Relaxed structures from a DFT study of these cases:
- solid Y(phen)(acac)3; molecular crystal, hypothetical packing copied from the Er analogue
- gaseous Y(phen)(acac)3; hypothetical packing copied from the Er analogue

They can include metastable forms, forms that only their symmetry keeps from distorting, and reference structures, such as a clean host or a free molecule. Many lattices were held, and may come from another functional.

The crystal (YC27H29N2O6), relaxed in rev-vdW-DF2 with the lattice free:
{"group": "P2_1/c", "cell": {"a": 9.348, "b": 20.795, "c": 15.947, "beta": 118.31}, "sites": [["C", "4e", 0.0207, 0.2267, 0.1436], ["C", "4e", 0.0573, 0.6439, 0.6942], ["C", "4e", 0.0819, 0.7375, 0.9382], ["C", "4e", 0.1257, 0.2174, 0.5258], ["C", "4e", 0.128, 0.1129, 0.3448], ["C", "4e", 0.1705, 0.691, 0.6832], ["C", "4e", 0.1806, 0.0708, 0.6544], ["C", "4e", 0.1808, 0.2179, 0.1642], ["C", "4e", 0.182, 0.1838, 0.468], ["C", "4e", 0.2048, 0.0062, 0.6196], ["C", "4e", 0.2375, 0.2459, 0.1048], ["C", "4e", 0.2561, 0.582, 0.435], ["C", "4e", 0.264, 0.0047, 0.5528], ["C", "4e", 0.2726, 0.5511, 0.006], ["C", "4e", 0.2889, 0.1163, 0.3606], ["C", "4e", 0.2911, 0.668, 0.6613], ["C", "4e", 0.3003, 0.041, 0.1509], ["C", "4e", 0.3015, 0.5453, 0.9207], ["C", "4e", 0.323, 0.5971, 0.3676], ["C", "4e", 0.3474, 0.1895, 0.4898], ["C", "4e", 0.3985, 0.1552, 0.4326], ["C", "4e", 0.399, 0.7077, 0.6465], ["C", "4e", 0.4027, 0.2401, 0.1235], ["C", "4e", 0.4557, 0.2287, 0.5682], ["C", "4e", 0.4603, 0.0746, 0.1778], ["C", "4e", 0.4679, 0.177, 0.8683], ["C", "4e", 0.4685, 0.5674, 0.3822], ["H", "4e", 0.0283, 0.7071, 0.3117], ["H", "4e", 0.0375, 0.0824, 0.2889], ["H", "4e", 0.0579, 0.0892, 0.6053], ["H", "4e", 0.0613, 0.651, 0.7638], ["H", "4e", 0.0684, 0.1543, 0.8609], ["H", "4e", 0.086, 0.5935, 0.6874], ["H", "4e", 0.1499, 0.5498, 0.3982], ["H", "4e", 0.1831, 0.5377, 0.8566], ["H", "4e", 0.19, 0.0655, 0.7255], ["H", "4e", 0.2078, 0.077, 0.1428], ["H", "4e", 0.2097, 0.7299, 0.9577], ["H", "4e", 0.2126, 0.626, 0.4539], ["H", "4e", 0.2554, 0.0135, 0.0844], ["H", "4e", 0.2663, 0.1905, 0.2266], ["H", "4e", 0.2693, 0.1067, 0.6569], ["H", "4e", 0.29, 0.0507, 0.5297], ["H", "4e", 0.3049, 0.616, 0.6586], ["H", "4e", 0.3157, 0.0082, 0.2091], ["H", "4e", 0.3279, 0.0893, 0.3164], ["H", "4e", 0.3455, 0.558, 0.5003], ["H", "4e", 0.3503, 0.1993, 0.8195], ["H", "4e", 0.3544, 0.5899, 0.9104], ["H", "4e", 0.3797, 0.5043, 0.9264], ["H", "4e", 0.417, 0.7324, 0.9157], ["H", "4e", 0.4599, 0.1248, 0.8565], ["H", "4e", 0.468, 0.0375, 0.0545], ["H", "4e", 0.4763, 0.6592, 0.0546], ["H", "4e", 0.4847, 0.2108, 0.1838], ["H", "4e", 0.4889, 0.1866, 0.9414], ["N", "4e", 0.0323, 0.7105, 0.9956], ["N", "4e", 0.075, 0.1461, 0.396], ["O", "4e", 0.1491, 0.7498, 0.1951], ["O", "4e", 0.1638, 0.5434, 0.1503], ["O", "4e", 0.2397, 0.6359, 0.2996], ["O", "4e", 0.2499, 0.6083, 0.0279], ["O", "4e", 0.3926, 0.7306, 0.1438], ["O", "4e", 0.4798, 0.6079, 0.2455], ["Y", "4e", 0.2214, 0.6524, 0.1512]]}

A free molecule (27 C, 29 H, 2 N, 6 O and 1 Y atoms), relaxed in rev-vdW-DF2:
65
pbc="F F F"
H -4.339 -4.05 1.945
H -3.998 -2.698 3.992
H -3.839 -4.452 -0.492
H -2.903 -0.733 5.13
H -2.599 -3.742 -2.558
H -1.361 1.242 4.956
H -1.228 4.168 -2.431
H 2.899 0.501 -4.396
H 2.677 -1.359 3.784
H -1.048 -1.763 -2.421
H -0.213 1.695 2.759
H -0.724 1.592 -4.65
H -1.762 3.035 -4.4
H -2.405 1.382 -4.126
H 0.32 4.958 0.53
H -1.371 4.7 0.991
H -0.99 5.529 -0.554
H 2.412 -2.844 -3.514
H 2.522 -1.736 -4.924
H 0.932 -2.273 -4.3
H 2.422 3.622 -3.044
H 3.593 2.708 -4.054
H 3.958 3.096 -2.338
H 1.924 -4.032 1.694
H 0.426 -3.66 2.56
H 1.993 -3.57 3.429
H 4.076 1.648 2.866
H 3.576 0.73 4.325
H 2.603 2.116 3.723
O -0.795 0.89 -2.081
O -0.325 2.391 0.23
O 1.315 -1.065 -1.924
O 2.029 1.579 -1.375
O 1.062 -1.669 0.894
O 1.925 0.909 1.47
C -3.663 -3.191 1.937
C -3.475 -2.446 3.066
C -3.163 -3.593 -0.479
C -2.388 -0.498 4.195
C -2.482 -3.205 -1.616
C -1.54 0.588 4.102
C -0.965 3.257 -1.894
C 2.438 0.42 -3.411
C 2.236 -1.002 2.853
C -2.988 -2.865 0.717
C -2.599 -1.314 3.062
C -1.616 -2.097 -1.55
C -0.89 0.846 2.88
C -2.098 -1.759 0.682
C -1.901 -0.97 1.873
C -1.062 2.033 -2.585
C -0.644 3.369 -0.526
C 1.886 -0.82 -3.042
C 2.499 1.543 -2.56
C 1.587 -1.94 2.024
C 2.408 0.355 2.513
N -1.423 -1.4 -0.437
N -1.057 0.087 1.802
C -1.52 2.032 -4.027
C -0.682 4.73 0.132
C 1.955 -1.977 -4.015
C 3.167 2.809 -3.047
C 1.49 -3.383 2.471
C 3.216 1.25 3.427
Y 0.511 0.293 -0.247

A free molecule (27 C, 29 H, 2 N, 6 O and 1 Y atoms), relaxed in rev-vdW-DF2:
65
pbc="F F F"
H 0.164 4.669 4.133
H 2.525 4.609 3.386
H -2.197 3.817 3.915
H 4.289 3.652 1.86
H -3.805 2.264 2.768
H 4.866 2.054 0.01
H -1.362 0.752 -4.729
H -3.652 -3.547 -1.468
H 3.616 -1.995 2.49
H -2.929 0.705 0.995
H 3.053 0.576 -0.926
H -4.102 -0.049 -2.821
H -3.619 0.999 -4.196
H -3.903 1.694 -2.566
H 1.899 -0.333 -4.608
H 2.015 1.413 -4.333
H 0.83 0.781 -5.523
H -3.815 -2.827 1.95
H -4.829 -3.186 0.511
H -4.598 -1.502 1.074
H -2.617 -4.255 -3.443
H -0.827 -4.363 -3.333
H -1.571 -2.969 -4.132
H 1.495 0.098 4.21
H 2.578 -1.307 4.474
H 0.793 -1.507 4.463
H 3.768 -3.607 -0.562
H 4.823 -2.875 0.692
H 4.5 -2.026 -0.858
O -1.861 0.428 -1.458
O 0.814 0.287 -2.258
O -1.946 -1.576 0.6
O -0.595 -2.273 -1.747
O 0.536 -0.884 1.913
O 1.915 -1.708 -0.354
C 0.481 3.979 3.346
C 1.782 3.946 2.935
C -1.862 3.131 3.132
C 3.532 2.995 1.422
C -2.746 2.278 2.504
C 3.852 2.117 0.407
C -1.061 0.587 -3.694
C -2.799 -2.945 -1.155
C 2.76 -1.727 1.871
C -0.501 3.121 2.755
C 2.204 3.052 1.9
C -2.267 1.406 1.508
C 2.846 1.283 -0.119
C -0.115 2.209 1.736
C 1.26 2.175 1.302
C -2.066 0.596 -2.707
C 0.317 0.475 -3.419
C -2.867 -2.309 0.098
C -1.669 -2.913 -1.999
C 1.619 -1.198 2.509
C 2.83 -1.995 0.489
N -0.992 1.366 1.139
N 1.592 1.303 0.319
C -3.504 0.829 -3.117
C 1.31 0.596 -4.553
C -4.108 -2.482 0.947
C -1.692 -3.682 -3.3
C 1.642 -0.976 4.006
C 4.064 -2.665 -0.074
Y -0.09 -0.564 -0.313
